According to HSE06, RuFeP4 [P2/m] has a V/N of 13.3 Å^3/atom.

At the PET-OMAD-S (machine-learned potential) level, PbZn3Se2Te2 [Cm] (remark: without LO-TO splitting) shows a top zone-centre optical mode of 220 cm^-1.